DFT results

amorphous InGaZnO4 (cooled at 3 K/ps), In atom (neighbours O at 2.10, 2.11, 2.16, 2.19 and 2.25 Å; nearest metal Zn at 3.18 Å; 3.46 Å from the defect) at an O vacancy (charge +1; the missing O was bonded to 3 Ga; nearest metals Ga at 1.9 Å, Ga at 1.9 Å, Ga at 2.2 Å, Ga at 2.9 Å and Zn at 3.4 Å) by HSE06 on r2SCAN geometries (remark: not checked against measurements; a learned potential made the glass; this method's Ga and In couplings were 30 to 70% too small in two measured radicals; the isotropic part lacks core polarization; this form is never the stable one in HSE06) → isotropic ¹¹⁵In hyperfine coupling -25.2 MHz, principal ¹¹⁵In hyperfine value (smallest in size) -24.7 MHz, principal ¹¹⁵In hyperfine value (middle in size) -25.0 MHz, principal ¹¹⁵In hyperfine value (largest in size) -25.9 MHz